First-principles data

Sr₂AsI (space group R3̄m), (112̄0) surface plane, thickness t = 9.1 Å; DFT-r2SCAN; specific surface energy 0.67 J m⁻²
NpAsTe (space group P4/nmm), (100) surface plane, thickness t = 8.1 Å; DFT-r2SCAN (remark: doubtful: the cell isn't fully relaxed); specific surface energy 0.66 J m⁻²
CsNaPH (space group P3m1), (112̄0) surface plane, thickness t = 20.3 Å; rMS-RPBEl (remark: doubtful: it includes the strain energy of another functional's geometry); specific surface energy 0.25 J m⁻²
V₂MoAu (space group P4/mmm), (110) surface plane, thickness t = 11.0 Å; r²SCAN+D3(BJ)+SOC; specific surface energy 2.69 J m⁻²
Ti₃MoPt (space group Cmcm), (001) surface plane, thickness t = 6.6 Å; DFT-r2SCAN; specific surface energy 2.31 J m⁻²
Pt₅AgZn₆ (space group Cmmm), (010) surface plane, thickness t = 12.0 Å; DFT-HSE06 (remark: doubtful: it includes the strain energy of another functional's geometry); specific surface energy 1.60 J m⁻²
W₃RuIr₂ (space group P4/mmm), (101) surface plane, thickness t = 10.7 Å; vdW-DF-C09 (remark: doubtful: it includes the strain energy of another functional's geometry); specific surface energy 4.01 J m⁻²
V₃Ru₄Ni (space group I4/mmm), (100) surface plane, thickness t = 10.5 Å; DFT-PBEsol; specific surface energy 2.79 J m⁻²
Zr₂AuGe₂ (space group P4/mbm), (100) surface plane, thickness t = 10.2 Å; DFT-PBEsol; specific surface energy 1.77 J m⁻²
Sc2ZrN3 (space group Immm), (001) surface, 4.8 Å film; HSE12s (remark: doubtful: it includes the strain energy of another functional's geometry); specific surface energy 3.07 J m⁻²
CoGa₂ (space group Cmcm), (001) surface plane, thickness t = 17.2 Å; DFT-PBEsol; specific surface energy 1.60 J m⁻²
TaGeSb (space group P4/nmm), (100) surface plane, thickness t = 11.1 Å; DFT-r2SCAN; specific surface energy 1.52 J m⁻²
PdNi₃GeSi (space group P3m1), (112̄0) surface plane, thickness t = 7.9 Å; HSEsol (remark: doubtful: it includes the strain energy of another functional's geometry); specific surface energy 1.82 J m⁻²
ordered Zr₀.₅Ti₀.₅Sb (space group P2₁), (100) surface plane, thickness t = 11.0 Å; r²SCAN+SOC; specific surface energy 1.10 J m⁻²
Sc₂Ag₃ (space group I4/mmm), (110) surface plane, thickness t = 9.8 Å; PET-OMat-S (machine-learned potential); specific surface energy 0.99 J m⁻²
AlB₃P₂As₂ (space group P3m1), (112̄0) surface plane, thickness t = 8.4 Å; DFT-r2SCAN; specific surface energy 0.57 J m⁻²
ScAg₈Zn₂ (space group C2/m), (110) surface plane, thickness t = 11.9 Å; HSEsol (remark: doubtful: it includes the strain energy of another functional's geometry); specific surface energy 1.35 J m⁻²
Pd₈Zn₂As (space group Immm), (001) surface plane, thickness t = 19.7 Å; DFT-PBEsol; specific surface energy 1.54 J m⁻²
TiTaIr₂ (space group P4/mmm), (110) surface plane, thickness t = 4.1 Å; PET-OMat-S (machine-learned potential); specific surface energy 2.42 J m⁻²
HgGeSe (space group Pmn21), (110) surface, 9.9 Å film; DFT (LDA) (remark: doubtful: it includes the strain energy of another functional's geometry); specific surface energy 0.34 J m⁻²
ScPt2Zn (space group I-4m2), (100) surface, 7.6 Å film; SevenNet-0 (machine-learned potential); specific surface energy 1.40 J m⁻²
TiMo (space group Pmmn), (010) surface plane, thickness t = 11.0 Å; WC (remark: doubtful: it includes the strain energy of another functional's geometry); specific surface energy 2.91 J m⁻²
CoCu₄Al₅ (space group C2/m), (010) surface plane, thickness t = 8.0 Å; DFT (LDA) (remark: doubtful: it includes the strain energy of another functional's geometry); specific surface energy 1.75 J m⁻²
PrAsO4 (space group I41/a), (001) surface, 5.7 Å film; DFT-PBEsol; specific surface energy 0.73 J m⁻²